{"formula": "vacant O site near the junction of GeO2 with the (001) surface of Ge", "case": "distance to interface 2 = 0.9 Å, in a-GeO2, Ge coordination number 2", "xc": "HSE06 hybrid DFT", "remark": "one site in one model; one charge is only metastable; this method missed its lab check", "defect level (0/-2) above E_V of a-GeO2 [eV]": 4.51, "conduction band minimum of amorphous GeO2 minus the (0/-2) charge transition level [eV]": 0.67}